DFT results

Within r²SCAN, Hf8 Li3 Mg1 N16 Zr4 [I4/mmm] (anion: N) is found to have a ΔE_rxn for hydrolytic decomposition yielding NH3 of -1.66 eV per H₂O.